Calculations on the aqueous conversion of [Sn(C2H3N3)(H2O)3]²⁺ (distorted seesaw, singlet, ligand bound by 1 ring N, protonated at ring N) to [Sn(C2H3N3)(H2O)4]²⁺ (square pyramidal, singlet, ligand bound by 1 ring N, protonated at ring N) (balanced by liquid water; ligand, in any protonation state: 1,2,4-triazole) with r²SCAN-D4/SMD//B3LYP-D4 with no outer waters (remark: not checked against measurements) yield a ΔG° at 25 °C of 3.4 kJ/mol.
With ωB97M-V/SMD//B3LYP-D4 with no outer waters, we obtain for the aqueous conversion of [Fe(CN)3(H2O)3] (octahedral, doublet, ligand bound by 3 C) to [Fe(CN)3(H2O)3] (octahedral, sextet, ligand bound by 3 C) (ligand, in any protonation state: cyanide) (remark: not checked against measurements) a ΔG° at 25 °C of 31.7 kJ/mol.
With PBE0-D3(BJ)/SMD//B3LYP-D4 with no outer waters, we obtain for the aqueous conversion of [MoO3F2(H2O)]²⁻ (distorted octahedral, singlet) to [MoO2F2(OH)2]²⁻ (octahedral, singlet) (atom balance closed with H2O(liq)) (remark: not checked against measurements) a ΔG° at 25 °C of 8.7 kJ/mol.
Calculations on the aqueous conversion of [Ni(C4H13N3)(H2O)3]²⁺ (octahedral, triplet, ligand bound by 3 amine N) to [Ni(C4H13N3)(H2O)2]²⁺ (square pyramidal, triplet, ligand bound by 3 amine N) (balanced by liquid water; ligand, in any protonation state: diethylenetriamine) with PBE0-D3(BJ)/SMD//B3LYP-D4 with no outer waters (remark: not checked against measurements) yield a ΔG° at 25 °C of 10.4 kJ/mol.
Calculations on the aqueous conversion of [Ti(PO4)(OH)3(H2O)]²⁻ (distorted octahedral, singlet, ligand bound by 2 phosphoryl O) to [TiO(HPO4)(OH)2]²⁻ (square pyramidal, singlet, ligand bound by 2 phosphoryl O, protonated at phosphoryl O) (balanced by liquid water; ligand, in any protonation state: phosphate) with PBE0-D3(BJ)/SMD//B3LYP-D4 with no outer waters (remark: not checked against measurements) yield a ΔG° at 25 °C of -2.2 kJ/mol.
Calculations on the aqueous conversion of [Zn(NH3)3(H2O)3]²⁺ (octahedral, singlet) to [Zn(NH3)3(H2O)]²⁺ (tetrahedral, singlet) (atom balance closed with H2O(liq)) with ωB97M-V/SMD//B3LYP-D4 with 12 explicit outer waters and a learned potential's vibrations (remark: not checked against measurements; unsure by about 10 kJ/mol) yield a ΔG° at 25 °C of 15.0 kJ/mol.
With PBE0-D3(BJ)/SMD//B3LYP-D4 with no outer waters, we obtain for the aqueous conversion of [Ce(C2O4)(OH)(H2O)4] (distorted capped trigonal prismatic, doublet, ligand bound by 2 carboxyl O) to [Ce(C2O4)(OH)(H2O)5] (dodecahedral, doublet, ligand bound by 2 carboxyl O) (balanced by liquid water; ligand, in any protonation state: oxalate) (remark: not checked against measurements; a structure keeps a stray imaginary mode) a ΔG° at 25 °C of 9.9 kJ/mol.
With PBE0-D3(BJ)/SMD//B3LYP-D4 with no outer waters, we obtain for the aqueous conversion of [WO2(C2HO4)(C2H2O4)(OH)(H2O)] (distorted octahedral, singlet, ligand bound by 2 carboxyl O, protonated at carboxyl O ×3) to [WO2(C2HO4)(C2H2O4)(OH)] (octahedral, singlet, ligand bound by 3 carboxyl O, protonated at carboxyl O ×3) (balanced by liquid water; ligand, in any protonation state: oxalate) (remark: not checked against measurements) a ΔG° at 25 °C of -6.9 kJ/mol.
With ωB97M-V/SMD//B3LYP-D4 with 12 explicit outer waters and a learned potential's vibrations, we obtain for the aqueous conversion of [Ru(NH2OH)(OH)(H2O)4]²⁺ (octahedral, doublet, ligand bound by 1 amine N, protonated at O on N) to [Ru(NH2OH)(OH)(H2O)4]²⁺ (octahedral, doublet, ligand bound by 1 O on N, protonated at amine N) (ligand, in any protonation state: hydroxylamine) (remark: not checked against measurements; unsure by about 10 kJ/mol; a structure keeps a stray imaginary mode) a ΔG° at 25 °C of 7.0 kJ/mol.
Calculations on the aqueous conversion of [Al(C4H4O6)(H2O)4]⁺ (octahedral, singlet, ligand bound by 1 alcohol O and 1 carboxyl O, protonated at alcohol O and carboxyl O) to [Al(C4H4O6)(H2O)5]⁺ (octahedral, singlet, ligand bound by 1 carboxyl O, protonated at alcohol O ×2) (balanced by liquid water; ligand, in any protonation state: L-tartrate) with LC-ωPBE-D3(BJ)/SMD//B3LYP-D4 with no outer waters (remark: not checked against measurements) yield a ΔG° at 25 °C of 25.6 kJ/mol.
Calculations on the aqueous conversion of [Fe(OH)3(H2O)]⁻ (distorted tetrahedral, quintet) to [Fe(OH)3]⁻ (trigonal planar, quintet) (atom balance closed with H2O(liq)) with ωB97M-V/SMD//B3LYP-D4 with no outer waters (remark: not checked against measurements) yield a ΔG° at 25 °C of -16.9 kJ/mol.
With PBE0-D3(BJ)/SMD//B3LYP-D4 with no outer waters, we obtain for the aqueous conversion of [Zn(C4H5NO4)(H2O)3] (octahedral, singlet, ligand bound by 1 amine N and 2 carboxyl O) to [Zn(C4H5NO4)(H2O)4] (octahedral, singlet, ligand bound by 1 amine N and 1 carboxyl O) (balanced by liquid water; ligand, in any protonation state: L-aspartate) (remark: not checked against measurements) a ΔG° at 25 °C of 17.0 kJ/mol.